formula; space group; case; theory; remark; result
AlGaSb2; P-4m2, No. 115; iridium substitutional on gallium, an ordered alloy; HSE06; a lower state may be missing; highest stable charge 1 e
layered hexagonal (held flat) ZnO with Be on 8.33% of the cation sites; -; clamped to the wurtzite phase's (0001) plane at -2% biaxial strain, one quasi-random Zn44Be4O48 cell; r2SCAN; not checked against measurements; "lattice constant a 3.124 Å; lattice constant c 5.406 Å"
amorphous oxide of Ga and Zn in the atomic ratio 5:1; -; "Ga atom (neighbours O at 1.92, 1.95, 2.06 and 2.09 Å; H at 1.54 Å; nearest metal Ga at 3.02 Å; 1.54 Å from the defect) at an O vacancy holding one H (charge -1; as H on metal; the missing O was bonded to 3 Ga; nearest metals Ga at 1.6 Å, Ga at 1.7 Å, Ga at 2.1 Å, Ga at 3.2 Å and Ga at 3.6 Å)"; r2SCAN; "not checked against measurements; a learned potential made the glass; metals trap two of the electrons; without the cell's charged background, about 0.2 eV higher per unit of positive charge; with the core hole its sign may differ"; "initial-state Ga 1s binding-energy shift (relative to its element's mean in the defect-free film) -0.23 eV; initial-state Ga 1s binding-energy shift (relative to the same atom without the defect) -0.54 eV"
freestanding ZrO2 membrane with (101) faces and 8 cation layers, derived from the polar oIII polymorph (Pca2_1); -; polar axis c, with 1 × (O²⁻ added on the positive face and O²⁻ taken off on the negative face) per 37 Å² cell; HSE06 on r2SCAN+rVV10 geometries; "not checked against measurements; includes the effect of the field from its faces' net charge; the bare film is only metastable"; energy change from the bare film (per pair of charges put on the faces, negative if favorable) -0.356 eV
aminated monoclinic HfO2(001), with 3.8 bridging NH2 and 3.8 bridging OH per nm²; -; "surface Hf atom (bonded to 5 O and N, and to P of the adsorbate; 1.3 Å below the adsorbate-free surface's top heavy atom) beside intact adsorbed PH3, coverage 0.95 per nm²"; HSE06 ΔSCF on r2SCAN+rVV10 geometries; "its lab check passed, but had no case like this; the surface is metastable, as it has a lower form; less sure for a transition metal in a compound"; core-level Hf 4f7/2 binding-energy shift (relative to the substrate's own line) -0.23 eV
an O vacancy holding two H in amorphous InGaZnO4 of low density (5.53 g/cm³); -; mean over sites; r2SCAN + transition-state theory; "a learned potential made the glass; not checked against measurements"; log10 of the lowest-barrier hop's rate per second (charge 0, H moves among the metals, at 100 °C) 1.0
clean TiN(100) slab; -; "N atom (in C9H24N3Zr; bonded to 2 C and Zr) of the adsorbed product of the step Zr(NEtMe)4 → Zr(NEtMe)3* + NEtMe*, coverage 0.86 per nm²"; r2SCAN ΔSCF on r2SCAN+rVV10 geometries; "its lab check passed, but had no case like this; the product may have lower forms"; initial-state part of the N 1s shift (relative to the substrate's own line) 0.45 eV
Cl-covered Au(100) at a coverage of 5.9 Cl atoms/nm², starting from the clean surface; -; 1.34 nm² cell; r2SCAN+rVV10; -; "mean Bader charge before the modification (surface Au bonded to 1 Cl of the added atoms) -0.05 e; mean Bader charge after the modification (surface Au bonded to 1 Cl of the added atoms) 0.16 e; mean length of the intact back bonds to Au before the modification (surface Au bonded to 1 Cl of the added atoms) 2.891 Å; mean length of the intact back bonds to Au after the modification (surface Au bonded to 1 Cl of the added atoms) 2.895 Å"
gallium interstitial in amorphous LaAlO3; -; charge +2, mean over cells' lowest sites; r2SCAN; "this method missed its lab check; a learned potential made the glass"; distance from Ga to its nearest atom 1.88 Å
adsorbed NH2 on a ruthenium (10-15) surface already covered with 1.8 ethylbenzene molecules per square nanometer; -; 1.69 nm² cell, PhEt: ethylbenzene; rev-vdW-DF2; this method missed its lab check on clean surfaces; formation energy (against NH3(g) and H2(g)) -1.07 eV
amorphous In-Ga oxide (In:Ga = 1:1); -; "In atom (with a share of the trapped electrons; neighbours O at 2.05, 2.10 and 2.13 Å; nearest metal In at 2.75 Å; 1.56 Å from the defect) at an O vacancy with one H 2.5 Å away (charge -1; as H on metal; the missing O was bonded to 3 In; the metals nearest to the vacant site are In at 1.6 Å, In at 1.9 Å, In at 2.2 Å, Ga at 3.2 Å and In at 3.5 Å)"; HSE06 on r2SCAN geometries; "such values missed their lab check, which had only other elements; a learned potential made the glass; metals trap two of the electrons, and in HSE06 such forms are almost never as stable as charge +1"; "quadrupole coupling C_Q of ¹¹⁵In -273 MHz; field-gradient asymmetry η 0.58"
C substituting for O close to the interface between amorphous Al2O3 and bixbyite In2O3(001); -; 0.4 Å into the amorphous Al2O3 from interface 1; r2SCAN; "one site in one model; shallow levels aren't counted; the defect moves or rebonds away from this site; includes a wider rearrangement of the stack"; "stable charge with the Fermi level at the VBM of bixbyite In2O3 6 e; stable charge with the Fermi level at the CBM of bixbyite In2O3 4 e"